PBE+D3(BJ) run on CdSnZn2O4 [Imm2, no. 44], at 5 GPa finished: lattice constant a = 5.598 Å, cell length b = 5.629 Å, c-axis lattice parameter = 7.022 Å, D_calc = 6.392 g/cc, average nearest-neighbor distance = 2.067 Å, shortest bond length from O to its first coordination sphere = 2.014 Å